Calculated properties

Q: What does r2SCAN with half a core hole give for the mean spectrum of 8 random O atoms in a-InGaZnO<sub>4</sub> (pristine structure from quench run 6, 1 eV line broadening, absolute energy scale set by the measured peak of ZnO) (remark: such values missed their lab check; a learned potential made the glass)?
A: The O K-edge absorption onset at a cross section of 0.25 Mb is 532.10 eV, the centroid energy of the O K-edge absorption spectrum between 528 and 548 eV is 538.89 eV, the 1st peak energy in O K-XANES (of 2 peaks) is 535.2 eV and the O K-edge photoabsorption peak location (no. 2 of 2) is 537.5 eV.